First-principles data

compound & system & functional & lowest optical phonon frequency at Γ (imaginary shown as negative) [cm⁻¹] \\
\hline
tin(II) selenide & 2D slab & LDA & 50.51 \\